C [Fd-3m], Zn on C's site, neutral, 2 unpaired electrons | DFT (r2SCAN) (remark: rough, as its spin state depends on the k-points) | off-center displacement of Zn 0.05 Å